formula & system & theory & remark & result \\
\hline
4-cation-layer rutile (P42/mnm) SnO$_2$(110) slab in vacuum & 2×1 slab, coverage of 4 HF per 43 Å² on each face & one-shot HSE06 on r2SCAN+rVV10 orbitals and geometries & not checked against measurements; some molecules are loosely bound and turn easily; sensitive to the arrangement of H; the k-mesh can miss a band edge & average ionization potential of the two surfaces 9.87 eV; mean electron affinity of the two faces 6.51 eV; theoretical VBM–CBM gap (counting any surface states) 3.35 eV \\
a free-standing (110) film of 4 cation layers cut from rutile (P42/mnm) TiO2 & 2×1 cell, with 1 × (3 O replaced by 2 N) on each face per 38 Å² cell & HSE06 on r2SCAN+rVV10 geometries & this method missed its lab check; the k-mesh can miss a band edge & ionization energy from the bulk VBM averaged over both surfaces 7.21 eV \\